Computed values

[TASK] •N≡Ga3 dangling bond with an added F, near the interface of SiO2 on polar-face Al0.25Ga0.75N, depth 1.1 Å in the Al0.25Ga0.75N, N-polar (000-1) face against SiO2, interface 2 (remark: one site in one model; a lower structure may be missing; the passivant doesn't stay bonded at the defect; the defect moves or rebonds away from this site; a nearby site is lower; a lower state of another sort isn't counted; the same calculation in HSE06 missed its lab check): E(0/-1) − EV, with EV of Al0.25Ga0.75N = 0.70 eV
[HISS] N vacancy near the interface of a Si3N4 layer on the polar faces of Al0.25Ga0.75N, 1.5 Å deep in a-Si3N4 beyond interface no. 1 (metal-polar Al0.25Ga0.75N(0001)), 1 Ga and 2 Si around the site (remark: one site in one model; the defect moves or rebonds away from this site; not converged with the cell's size; the same calculation in HSE06 missed its lab check): E(+1/-1) − EV, with EV of Al0.25Ga0.75N = 3.00 eV